We ran r²SCAN on rescaled RPBE geometries on the C interstitial (C_i) in Fe in Im-3m (FM order, CH4/H2 atmosphere with 1 bar of each gas, with compound formation suppressed) (remark: the same calculation in RPBE missed its lab check on heats of solution; this functional tends to overestimate metals' moments; beyond the dilute limit, so only a formal value) and found that its log10 of the solubility in C atoms per host atom (800 °C) is -0.8.
When a surface O atom (bonded to O and 2 Hf; 2.2 Å below the adsorbate-free surface's top heavy atom) beside reacted F2 (split into 2 × F (on Hf)) on amorphous HfO2 bearing 6.7 OH groups per square nanometer (coverage 0.84 × 10¹⁴ cm⁻²) is calculated with PBEsol ΔSCF on r²SCAN+rVV10 geometries (remark: its lab check passed, but had no case like this; one small patch, and a learned potential made the glass; other products may be lower; less sure, as electrons probably drifted into a level that the hole pulls down), the core-level O 1s binding energy (from the vacuum level of the adsorbate-free surface, calibrated to one measured line) is 537.33 eV and the core-level O 1s binding-energy shift (relative to the substrate's own line) is 2.82 eV.
When gaseous SbCl4 (name: antimony tetrachloride) is calculated with binary-encounter-Bethe (BEB) theory on Hartree-Fock orbitals with an ωB97M-V threshold (remark: not checked against measurements), the total electron-impact ionization cross section at 70 eV is 15.5 Å², the total electron-impact ionization cross section at 100 eV is 14.8 Å², the total electron-impact ionization cross section at 200 eV is 11.4 Å², the total electron-impact ionization cross section at 500 eV is 6.50 Å² and the total electron-impact ionization cross section at 1000 eV is 3.89 Å².
We ran r²SCAN on an In atom (bonded to 6 O at 2.16 to 2.32 Å) in amorphous In-Ga-Zn-O (In:Ga:Zn = 4:1:1) (undefected host, quenched structure no. 4) (remark: such values missed their lab check, which had only other elements; a learned potential made the glass) and found that its quadrupole coupling C_Q of ¹¹⁵In is -171 MHz and its field-gradient asymmetry η is 0.36.